A Pd-on-Si substitution (Pd_{Si}) in sinoite (disilicon dinitride oxide) was studied in r2SCAN meta-GGA, where its Bader charge of the Pd atom (defect charge +2) equals 1.30 e, its Bader charge of the Pd atom (defect charge +1) equals 1.23 e, its Bader charge of the Pd atom (defect charge -1) equals 1.02 e, its Bader charge of the Pd atom (defect charge -3) equals 0.33 e and its Bader charge of the Pd atom (defect charge -4) equals -0.09 e.
Within r2SCAN meta-GGA, Ca on a lattice site (Ca_{Ru}) in ruthenium (#194) is found to have a relaxation volume (216-site supercell) of 8.5 Å³, a distance from the defect atom to the nearest Ru atom of 2.74 Å and a Bader charge of the Ca defect atom of 1.14 e.
Within r2SCAN on HSE06 geometries, Cl on a lattice site (Cl_{C}) in carbon (#227) (charge +2, spin 1/2, about C3v symmetry, nucleus: C with 4 C at 1.54 to 1.55 Å, 2.54 Å from the atom with the most spin, mean of 6 alike) (remark: in a test radical the isotropic part was over 25% off the all-electron value) is found to have an isotropic ¹³C hyperfine coupling a of 6.89 MHz and an axial ¹³C hyperfine coupling b (A∥ = a + 2b) of 1.10 MHz.
Within RPBE ΔSCF on r2SCAN+rVV10 geometries, a C atom (in C2H5N; bonded to 2 H and N, and to 3 Mo of the surface) of the adsorbed product of the step NMe2* → MeN=CH2* + H* (earlier: NMe2 is adsorbed alone) on bare Mo(110) (coverage 0.89 per nm²) (remark: not checked against measurements; the product may have lower forms) is found to have a core-level C 1s binding-energy shift (relative to C bonded to 3 H and N in gaseous HNMe2, after adding the adsorbate-free surface's work function) of -1.96 eV.